Crystal & Method & Volume increase due to the dopant [Å³] & Energy retained once the dopant has been removed [eV] & Unrecovered volume change after removing the dopant (magnitude) [Å³] \\
\hline
C substituting for Si in atomic layer 1 of the interface between amorphous Ti0.50Si0.50 and Si (site 3, coordinated by 2 Ti and 3 Si, sample 4) & r2SCAN & -19.4 & 0.00023 & 0.25 \\
As for Si in the film (site 12, with 4 Ti and 4 Si as neighbours) at a contact of amorphous Ti0.33Si0.67 on Si, sample 1 & r2SCAN & 4.63 & 0.00015 & 0.10 \\
B for Si in the film (site 1, with 4 Si as neighbours) at a contact of amorphous Ti0.33Si0.67 on Si, sample 3 & r2SCAN & -11.9 & 0.0011 & 0.089 \\
P-for-Ge substitution in the amorphous layer of the Ti0.50(Si,Ge)0.50/Si0.5Ge0.5 junction (wide sample 4, site 6, local environment: 5 Ti, 1 Ge, 1 Si) & r2SCAN & 0.108 & 0.00075 & 0.00061 \\